With rev-vdW-DF2, we obtain for Ru(dmbd) adsorbed on Ru(10-15) (dmbd: 2,3-dimethylbutadiene) a d_min(Ru_ads-Ru_surf) of 2.48 Å, a minimum bond length from adsorbed-species carbon to surface ruthenium of 2.16 Å, an intramolecular Ru–C bond length of the adsorbed species of 2.11 Å and a max. C-C bond length (adsorbate) of 1.51 Å.